Simulation summary

crystal & symmetry & case & functional & remark & result \\
\hline
cubic Ag$_{3}$IrN & Pm$\bar{3}$m & - & SevenNet-0 (machine-learned potential) & - & polycrystalline longitudinal sound velocity 3.826 km/s; speed of sound (shear waves, polycrystal) 1.437 km/s; Θ$_{D}$ (elastic) 194.8 K \\
trigonal BInP$_{2}$ & P3m1 & - & PBE & - & wavenumber of the lowest-lying optical phonon at the Brillouin zone centre (negative if imaginary) 79.48 1/cm \\
tetragonal ordered Zn$_{0.5}$Cd$_{0.5}$Te & P$\bar{4}$m2 & +3.6% (001) biaxial strain & LDA & - & strain perpendicular to the (001) plane -4.591 % \\
orthorhombic MgNiZn & Imma & under an applied pressure of 9 GPa & PBEsol & - & DOS near E$_{F}$ (about ±0.2 eV) 0.413 states/eV per atom \\
orthorhombic ordered SnW$_{0.5}$Mo$_{0.5}$S$_{4}$ & Pmm2 & under uniaxial strain of +3% in the [100] direction, other dimensions fixed & PBE+D3(BJ) & doubtful: a control may not isolate what it is meant to, or may not be quite as described & DOS near E$_{F}$ (about ±0.4 eV) 0.309 states/eV per atom; strain-induced change in total energy 6.367 meV per atom; tension-positive uniaxial stress 3.562 GPa \\
Re$_{2}$S$_{5}$SeTa & - & sheet, uniaxial strain of -1.2% in the sheet plane, transverse to the shortest primitive vector & PBE & - & strain-induced change in total energy 1.320 meV per atom; uniaxial stress (tension positive) -1.076 N/m \\
monoclinic Ag$_{3}$Au$_{3}$Sn$_{2}$ & Pm & - & PBEsol & - & lattice parameter a 5.321 Å; lattice parameter b 3.033 Å; c-axis length 9.326 Å; ρ 12.71 g/cm^3; mean nearest-neighbour (NN) spacing 2.867 Å; angle between the a and c axes of the conventional cell 90.22 ° \\
Hf2ZrTiS8 & P2/m & +1.5% uniaxial strain along [010] & PBE+D3(BJ) & without LO-TO splitting & top zone-centre optical mode 335 1/cm \\